First-principles data

TiLaKO4 (#129) was studied in r²SCAN, where its mean Bader effective charge QB of K equals 0.84 e, its mean Bader effective charge QB of La equals 2.12 e, its mean Bader effective charge QB of Ti equals 2.27 e and its mean Bader effective charge QB of O equals -1.31 e. Within r2SCAN+U, copper diselenite (CuSe2O5) (#60) is found to have a mean Bader effective charge QB of Cu of 1.35 e, a mean Bader effective charge QB of Se of 2.10 e and a mean Bader effective charge QB of O of -1.11 e. UGaBr5 (#15) was studied in r2SCAN+U, where its mean Bader effective charge QB of Ga equals 0.74 e, its mean Bader effective charge QB of U equals 2.25 e and its mean Bader effective charge QB of Br equals -0.60 e. Al2AgRbBr8 (#147) was studied in r2SCAN+rVV10, where its mean Bader effective charge QB of Rb equals 0.89 e, its mean Bader effective charge QB of Ag equals 0.56 e, its mean Bader effective charge QB of Al equals 2.36 e and its mean Bader effective charge QB of Br equals -0.77 e. thallium(III) fluoride (TlF3) (#204) was studied in r²SCAN, where its mean Bader effective charge QB of Tl equals 2.01 e and its mean Bader effective charge QB of F equals -0.67 e. Within r²SCAN, Sn8FeLa4 (#25) is found to have a mean Bader effective charge QB of La of 1.40 e, a mean Bader effective charge QB of Fe of -0.15 e and a mean Bader effective charge QB of Sn of -0.68 e. Pd3Mn2O8 (#12) was studied in r2SCAN+U, where its mean Bader effective charge QB of Mn equals 1.60 e, its mean Bader effective charge QB of Pd equals 1.48 e and its mean Bader effective charge QB of O equals -0.96 e. AgMgBa3 (#63) was studied in r²SCAN, where its mean Bader effective charge QB of Ba equals 0.81 e, its mean Bader effective charge QB of Mg equals -1.00 e and its mean Bader effective charge QB of Ag equals -1.44 e. Within r²SCAN, CuMg3Sr (#11) is found to have a mean Bader effective charge QB of Sr of 1.22 e, a mean Bader effective charge QB of Mg of 0.48 e and a mean Bader effective charge QB of Cu of -2.65 e. C36H20Fe4O12P2S2 (#2) was studied in r2SCAN+rVV10, where its mean Bader effective charge QB of Fe equals 0.71 e, its mean Bader effective charge QB of H equals 0.07 e, its mean Bader effective charge QB of C equals 0.24 e, its mean Bader effective charge QB of P equals 1.10 e, its mean Bader effective charge QB of O equals -1.20 e and its mean Bader effective charge QB of S equals -0.30 e. HgBa2SbP (#11) was studied in r2SCAN+rVV10, where its mean Bader effective charge QB of Ba equals 1.35 e, its mean Bader effective charge QB of Hg equals -0.34 e, its mean Bader effective charge QB of Sb equals -0.98 e and its mean Bader effective charge QB of P equals -1.38 e. Within r²SCAN, FeLi3NaH6 (#166) is found to have a mean Bader effective charge QB of Na of 0.85 e, a mean Bader effective charge QB of Li of 0.87 e, a mean Bader effective charge QB of Fe of 0.27 e and a mean Bader effective charge QB of H of -0.62 e. Within r²SCAN, V2K2Rb2O7 (#12) is found to have a mean Bader effective charge QB of Rb of 0.87 e, a mean Bader effective charge QB of K of 0.88 e, a mean Bader effective charge QB of V of 2.22 e and a mean Bader effective charge QB of O of -1.13 e. Within r²SCAN, Zn4LiP3 (#166) is found to have a mean Bader effective charge QB of Li of 0.90 e, a mean Bader effective charge QB of Zn of 0.65 e and a mean Bader effective charge QB of P of -1.17 e. KRb5I6 (#12) was studied in r2SCAN+rVV10, where its mean Bader effective charge QB of Rb equals 0.82 e, its mean Bader effective charge QB of K equals 0.84 e and its mean Bader effective charge QB of I equals -0.82 e. Within r2SCAN+rVV10, C3H6N10O (#14) is found to have a mean Bader effective charge QB of C of 1.53 e, a mean Bader effective charge QB of H of 0.51 e, a mean Bader effective charge QB of O of -0.65 e and a mean Bader effective charge QB of N of -0.70 e. OsF5 (P21/c) was studied in r2SCAN+rVV10, where its mean Bader effective charge QB of Os equals 2.73 e and its mean Bader effective charge QB of F equals -0.55 e. HgYKCl6 (#163) was studied in r2SCAN+rVV10, where its mean Bader effective charge QB of K equals 0.88 e, its mean Bader effective charge QB of Y equals 2.19 e, its mean Bader effective charge QB of Hg equals 0.98 e and its mean Bader effective charge QB of Cl equals -0.67 e. Within r²SCAN, MnFe2 (I41/amd) is found to have a mean Bader effective charge QB of Mn of 0.22 e and a mean Bader effective charge QB of Fe of -0.11 e. Mo3V2Ti2 (#12) was studied in r²SCAN, where its mean Bader effective charge QB of Ti equals 1.00 e, its mean Bader effective charge QB of V equals -0.05 e and its mean Bader effective charge QB of Mo equals -0.64 e. Sr3Zn2Sb4 (C2/m) was studied in r2SCAN+rVV10, where its mean Bader effective charge QB of Sr equals 1.40 e, its mean Bader effective charge QB of Zn equals 0.21 e and its mean Bader effective charge QB of Sb equals -1.16 e. Within r2SCAN+rVV10, AgYBaSeS2 (#63) is found to have a mean Bader effective charge QB of Ag of 0.16 e, a mean Bader effective charge QB of Ba of 1.48 e, a mean Bader effective charge QB of Y of 2.00 e, a mean Bader effective charge QB of Se of -1.12 e and a mean Bader effective charge QB of S of -1.26 e. In5Ni2Zr4 (#10) was studied in r²SCAN, where its mean Bader effective charge QB of Zr equals 1.34 e, its mean Bader effective charge QB of Ni equals -1.30 e and its mean Bader effective charge QB of In equals -0.55 e. Au4Sr3Ge4 (#71) was studied in r²SCAN, where its mean Bader effective charge QB of Sr equals 1.45 e, its mean Bader effective charge QB of Au equals -0.98 e and its mean Bader effective charge QB of Ge equals -0.11 e. ZrAsP (#129) was studied in r²SCAN, where its mean Bader effective charge QB of Zr equals 1.73 e, its mean Bader effective charge QB of As equals -1.06 e and its mean Bader effective charge QB of P equals -0.67 e. Within r2SCAN+rVV10, Sr2GaN (Pnma) is found to have a mean Bader effective charge QB of Sr of 1.32 e, a mean Bader effective charge QB of Ga of -0.84 e and a mean Bader effective charge QB of N of -1.81 e. C16H10Se4 (#14) was studied in r2SCAN+rVV10, where its mean Bader effective charge QB of C equals -0.07 e, its mean Bader effective charge QB of H equals 0.06 e and its mean Bader effective charge QB of Se equals 0.16 e. RhFe2Ge (#216) was studied in r²SCAN, where its mean Bader effective charge QB of Fe equals 0.34 e, its mean Bader effective charge QB of Rh equals -0.74 e and its mean Bader effective charge QB of Ge equals 0.06 e. Within r2SCAN+U, chromium(III) tetraphosphate (Cr2P4O13) (#14) is found to have a mean Bader effective charge QB of Cr of 2.03 e, a mean Bader effective charge QB of P of 3.90 e and a mean Bader effective charge QB of O of -1.51 e. Within r²SCAN, GaAgCu2 (#59) is found to have a mean Bader effective charge QB of Cu of -0.01 e, a mean Bader effective charge QB of Ag of -0.22 e and a mean Bader effective charge QB of Ga of 0.25 e. C10H6CdN12 (#141) was studied in r2SCAN+rVV10, where its mean Bader effective charge QB of Cd equals 1.34 e, its mean Bader effective charge QB of C equals 0.67 e, its mean Bader effective charge QB of N equals -0.73 e and its mean Bader effective charge QB of H equals 0.10 e. Within r2SCAN+rVV10, BaAsS3 (#14) is found to have a mean Bader effective charge QB of Ba of 1.54 e, a mean Bader effective charge QB of As of 0.92 e and a mean Bader effective charge QB of S of -0.82 e.